Q: What does DFT-PBEsol give for monoclinic RbTl₃In₄Se₄ (Cm)?
A: The computed bandgap is 0.00 eV.

Q: What does DFT-HSE06 give for monoclinic Li₄Sr₃SnSiN₆ (Cm)?
A: The computed bandgap is 3.11 eV.

Q: What does DFT-HSE06 give for orthorhombic LaMgZn₂ (Amm2)?
A: The computed bandgap is 0.00 eV.
Experimentally, LaMgZn2 (phase not stated) has a band gap of 0 eV (a metal, no gap).

Q: What does DFT-PBEsol give for orthorhombic VMnIrNi (Pmmm) (uniaxial ε_[100] = +2%, ε_⊥ = 0) (remark: doubtful)?
A: The computed bandgap is 0.00 eV.

Q: What does DFT-HSE06 give for tetragonal YCdCu (I4mm)?
A: The computed bandgap is 0.00 eV.

Task: estimate the HSEsol result for trigonal SnGe (P3̄m1).
Answer: computed bandgap 0.00 eV

Q: What does HSE06+D3 give for orthorhombic CClN (Pmmn) (under an applied pressure of 6 GPa)?
A: The computed bandgap is 6.30 eV.

Q: What does DD-PBE0 give for hexagonal CsLiTe (P6̄m2)?
A: The computed bandgap is 3.21 eV.

Q: What does DFT-PBEsol give for Ti2IrNiCu2Al2 (P-4m2)?
A: The computed bandgap is 0.00 eV.

Task: estimate the mBEEF result for trigonal Li₃YP₂ (P3̄m1).
Answer: computed bandgap 0.76 eV

Task: estimate the HISS+SOC result for orthorhombic RbKScF₅ (Pmmm) (fixed RbKAlF₅ cell).
Answer: computed bandgap 10.22 eV

Task: estimate the optB88-vdW result for orthorhombic Pd₈CuAu (Cmmm).
Answer: computed bandgap 0.00 eV